C$_{24}$H$_{12}$ (space group #14) by r²SCAN+rVV10 -> E above hull 115 meV atom⁻¹, cohesive energy 5.91 eV/atom, crystallographic density D$_{x}$ 1.47 g/cm³
Hf$_{3}$PdPt$_{2}$ZnIn$_{2}$ (space group #38) by r²SCAN -> R at λ = 450 nm 53 %, R at λ = 550 nm 53 %, R at λ = 633 nm 55 %, R at λ = 650 nm 54 %
VIr3 (space group Pm-3m) by r²SCAN -> bulk modulus K 349 GPa
TiNiRhGa (space group #119) by r²SCAN -> unsigned quadrupole coupling constant (QCC) of Ni 13.8 MHz, position of the highest-frequency peak in the nickel NQR spectrum 6.90 MHz, V$_{zz}$(Rh) -3.44 ×10²¹ V/m², asymmetry parameter η of the Rh EFG tensor 0.00, V$_{zz}$(Ga) 1.35 ×10²¹ V/m², asymmetry parameter η of the Ga EFG tensor 0.00
Na$_{2}$MnU$_{2}$(C$_{2}$O$_{4}$)$_{6}$·4H$_{2}$O (space group #2) by r²SCAN+U -> per-atom electron population of the occupied H(1s) states 0.4, centroid of the occupied H 1s PDOS (E$_{VBM}$ = 0) -8.17 eV, per-atom electron population of the occupied C(2p) states 1.9, centroid of the occupied C 2p PDOS (E$_{VBM}$ = 0) -7.48 eV, per-atom electron population of the occupied O(2p) states 4.7, centroid of the occupied O 2p PDOS (E$_{VBM}$ = 0) -4.51 eV
BaNiAl4 (space group Cmcm) by r²SCAN -> average Ba Bader charge 0.96 e, average Ni Bader charge -3.02 e, average Al Bader charge 0.51 e
Ca$_{2}$GaSi$_{2}$ (space group #12) by r²SCAN -> V$_{zz}$(Ga) 1.76 ×10²¹ V/m², asymmetry parameter η of the Ga EFG tensor 0.33, unsigned quadrupole coupling constant (QCC) of Ga 7.29 MHz, position of the highest-frequency peak in the gallium NQR spectrum 3.71 MHz
SrZnOS (space group #186) by r²SCAN -> per-atom electron population of the occupied Zn(3d) states 10, centroid of the occupied Zn 3d PDOS (E$_{VBM}$ = 0) -5.42 eV, per-atom electron population of the occupied O(2p) states 5.4, centroid of the occupied O 2p PDOS (E$_{VBM}$ = 0) -1.23 eV, per-atom electron population of the occupied S(3p) states 5.3, centroid of the occupied S 3p PDOS (E$_{VBM}$ = 0) -1.92 eV
Tm(OH)$_{2}$Cl (space group #62) by r²SCAN+rVV10 -> in-plane electron mass 1.0 m₀, electron DOS effective mass 1.0 m₀, N$_{C}$ (300 K) 2.5e+19 cm⁻³, energy separation to the next conduction band 0.28 eV, hole effective mass 1.6 m₀, in-plane hole mass 1.3 m₀
SiH$_{3}$Te (space group #2) by r²SCAN + spin-orbit coupling -> hole-band spin splitting 0.00 meV, VB spin-splitting coefficient α 0.00 eV Å, spin splitting Δ$_{CB}$ 0.00 meV, conduction-band spin-splitting coefficient α 0.00 eV Å
ScZrAu$_{2}$ (space group #6) by r²SCAN -> real part of the dielectric constant at a wavelength of 633 nm -2.1, imaginary part of the dielectric function at 633 nm 18
Ra$_{3}$In$_{2}$O$_{6}$ (space group #139) by r²SCAN shifted to the HSE06 gap -> n$_{⊥c}$ (λ = 589 nm) 2.17, refractive index n in the crystallographic c direction at λ = 589 nm 2.10